First-principles data

With transition-state theory on ωB97M-V//r2SCAN+rVV10, we obtain for the reaction O-GaEt2* + O3 → O-GaEt(OOOEt)* (oxidant's insertion; following O-H* + GaEt3 → O-GaEt2* + C2H6; the grafted Ga is bonded to one O and one OH of the surface) on α-cristobalite SiO2(101) surface with a single-silanol density of 4.9 nm⁻² (cell cross-section 1.63 nm² parallel to the surface) (remark: not checked against measurements; a barrierless path may exist; a higher saddle may lie on the way; one determinant describes ozone poorly; the saddle covers only a later part of the step) a log10 k (s⁻¹) for barrier crossing from the initial state of the path, 100 °C of 11.3, a log10 k (s⁻¹) for barrier crossing from the initial state of the path, 200 °C of 11.5, a log10 k (s⁻¹) for barrier crossing from the initial state of the path, 300 °C of 11.6 and a log10 k (s⁻¹) for barrier crossing from the initial state of the path, 400 °C of 11.6.